Calculated properties

ScNi2Si2 [I4/mmm], temperature: 1600
functional: PET-MAD, by classical dynamics at 300 K
linear thermal expansion at 300 K in dynamics under a universal potential: 13.1 10⁻⁶/K

Pt2YB [P6222], temperature: 1600
functional: PET-MAD, by classical dynamics at 300 K
linear thermal expansion at 300 K in dynamics under a universal potential: 8.8 10⁻⁶/K